1. clean Al(110) surface after uptake of 1.1 H atoms/nm², reaction 1/2 H2(g) → H(surface), 0.90 nm² cell: RPBE//r2SCAN+rVV10 (remark: r2SCAN+rVV10 missed its lab check) average reaction energy from zero to this coverage 0.14 eV